{"formula": "low-density a-InGaZnO4 model with ρ = 5.24 g·cm⁻³", "case": "O atom (bonded to 1 In and 3 Zn; to 3 Zn without the defect; 3.25 Å from the defect) at interstitial H (charge -1; as a hydroxyl; nearest metals Zn at 2.4 Å, Ga at 2.6 Å, In at 2.6 Å, In at 2.7 Å and Ga at 2.9 Å)", "xc": "r²SCAN", "remark": "not checked against measurements; a learned potential made the glass; metals trap two of the electrons, and in HSE06 such forms are almost never as stable as charge +1; without the cell's charged background, about 0.2 eV higher per unit of positive charge; with the core hole its sign may differ", "initial-state O 1s core-level binding energy shift relative to the O average in the defect-free film [eV]": -0.21, "ΔE_B(O 1s, initial state) with respect to the same site in the defect-free cell [eV]": 0.21}